Computed values

crystal	symmetry	case	functional	remark	result
monoclinic HfO2	P21/c	Lu on Hf's site next to Lu on Hf's site, net spin 1 μB at charge -1 and 0 μB at charge -2, in a metastable form at charge -1	HSE06 hybrid DFT	one charge is never the lowest (negative U); the pair isn't bound at some charges; the host also self-traps holes; such energies were too low in their lab check	vertical photoionization energy (hole release from charge -1) 1.94 eV
anatase TiO2	-	V(Ti), spin magnetic moments of 2 and 1 μB in charge states 0 and -1, respectively, metastable in charge state -1	HISS	one charge is never the lowest (negative U); such values missed their lab check	vertical photoionization energy (electron release from charge -1) 3.64 eV
2H-WS2	No. 194	H(i), spin magnetic moments of 0 and 1 μB in charge states +1 and 0, respectively, metastable in charge state +1	DD-r²SCAN	such values missed their lab check	vertical photoionization energy (electron release from charge 0) 1.24 eV; vertical emission energy if radiative (hole capture at charge 0) 0.27 eV
cubic diamond (C)	-	B(C)-H(i) associate, M_tot = 0 μ_B at q = 0, M_tot = 1 μ_B at q = -1	r2SCAN meta-GGA	the pair isn't bound at some charges; such energies were too low in their lab check	vertical photoionization energy (electron release from charge -1) 2.28 eV; vertical emission energy if radiative (hole capture at charge -1) 2.08 eV
monoclinic ZrO2	No. 14	Zn(Zr), M_tot = 0 μ_B at q = 0, M_tot = 1 μ_B at q = -1	DD-r²SCAN	one charge is never the lowest (negative U); the host also self-traps holes; such values missed their lab check	vertical photoionization energy (hole release from charge 0) 5.97 eV
wurtzite BeO	P63mc	F on O's site, net spin 1 μB at charge -2 and 0 μB at charge -3, in a metastable form at charge -3	r2SCAN meta-GGA	one charge is never the lowest (negative U); such energies were too low in their lab check	vertical photoionization energy (electron release from charge -3) 1.99 eV; vertical emission energy if radiative (hole capture at charge -3) 6.56 eV
HfZrO4	No. 7	Y(Zr), M_tot = 2 μ_B at q = +1, M_tot = 1 μ_B at q = 0	HISS	the same atoms are lower as another defect; the host also self-traps holes; such values missed their lab check	vertical photoionization energy (hole release from charge +1) 2.34 eV
hexagonal La2O3	No. 164	Ti(La), M_tot = 0 μ_B at q = -1, M_tot = 1 μ_B at q = -2	r2SCAN meta-GGA	the spin is unsure; a lower electronic state was found; such energies were too low in their lab check	vertical photoionization energy (electron release from charge -2) 1.01 eV